Task: estimate the r2SCAN result for a Ga atom (bonded to 4 O; 3.57 Å from the defect) at an O vacancy (charge +2; the missing O was bonded to 2 In and 1 Zn; nearest metals Zn at 2.8 Å, In at 2.9 Å, Zn at 3.2 Å, In at 3.3 Å and Ga at 3.6 Å) in a-InGaZnO4 at a low density of 5.53 g/cm³ (remark: not checked against measurements; a learned potential made the glass; without the cell's charged background, about 0.2 eV higher per unit of positive charge; with the core hole its sign may differ).
Answer: initial-state contribution to the Ga 1s binding energy shift from the average over Ga atoms in the defect-free film 0.18 eV and Ga 1s binding energy shift in the initial-state approximation, relative to the same atom without the defect 0.06 eV